{"compound": "bare TiN(100) against amorphous SiO2 terminated by 4.1 OH per nm²", "system": "initial uptake of Mo(C6H6)2 after the inhibitor butanethiol (100 Pa; a layer with a one-molecule gap in each cell wherever it stays), precursor supplied at 10 Pa", "method": "transition-state theory on rev-vdW-DF2//r2SCAN+rVV10 (no better than guessing on published processes)", "remark": "this method missed its lab check on sticking probabilities; first steps on ideal surfaces, not a film's selectivity; one patch of a glass that a learned potential made; the limits are for a further step that takes 1 s or no time; the slab has a lower form; this approach missed its lab check on selectivity; uptake on SiO2 may be too low; uptake on TiN(100) is rough", "lower limit of the base-10 logarithm of the rate of uptake on TiN(100) relative to that on SiO2 at 150 °C": -38.1, "lower limit of the base-10 logarithm of the rate of uptake on TiN(100) relative to that on SiO2 at 250 °C": -30.7, "lower limit of the base-10 logarithm of the rate of uptake on TiN(100) relative to that on SiO2 at 350 °C": -25.7, "upper limit of log10 of the uptake rate on TiN(100) over that on SiO2 at 150 °C": -34.6, "upper limit of log10 of the uptake rate on TiN(100) over that on SiO2 at 250 °C": -25.3, "upper limit of log10 of the uptake rate on TiN(100) over that on SiO2 at 350 °C": -19.0}